Within DFT-r2SCAN, In3AlAs2Te3 (Cm) is found to have a mean electron mass of 0.11 electron masses.

Within r2SCAN+rVV10, Na2BaSbH (P4/mmm, #123) is found to have a mean electron mass of 0.41 electron masses.

half-Heusler lithium zinc nitride was studied in r2SCAN, without spin-orbit coupling, where its mean electron mass equals 0.16 electron masses.

Within DFT-r2SCAN, LaSnSbO6 (R3, #146) is found to have a mean electron mass of 0.43 electron masses.

AgZnInSe3 (Cm, #8) was studied in r2SCAN+rVV10, where its mean electron mass equals 0.09 electron masses.

Within r2SCAN+rVV10, SrHfN2 (P6_3/mmc, #194) is found to have a mean electron mass of 0.32 electron masses.

InGaS3 (Ama2, #40) was studied in r2SCAN+rVV10, where its mean electron mass equals 0.34 electron masses.

Within DFT-r2SCAN, InTeI (P21/c) is found to have a mean electron mass of 0.62 electron masses.

Within r2SCAN+rVV10, cubic sodium tetraselenoantimonate is found to have a mean electron mass of 0.59 electron masses.

K3TlF4 (Fmm2) was studied in DFT-r2SCAN, where its mean electron mass equals 0.95 electron masses.

Within DFT-r2SCAN, BaBe2N2 (I4/mcm) is found to have a mean electron mass of 0.48 electron masses.

Within DFT-r2SCAN, gamma-trisilicon tetranitride is found to have a mean electron mass of 0.40 electron masses. Experimentally, Si3N4 (amorphous) has an electron mass of 0.5 m_e (film, approximate value).

Ca5Ge5H2Br14 (P3m1, #156) was studied in DFT-r2SCAN, where its mean electron mass equals 0.35 electron masses.

Ac2O2Te (I4/mmm, #139) was studied in r2SCAN+rVV10, where its mean electron mass equals 0.45 electron masses.

Within DFT-r2SCAN, arsenopyrite-type RuSbTe (P21/c) is found to have a mean electron mass of 2.47 electron masses.

Within r2SCAN+rVV10, CaSnSb2Br4 (P2_1/m, #11) is found to have a mean electron mass of 0.42 electron masses.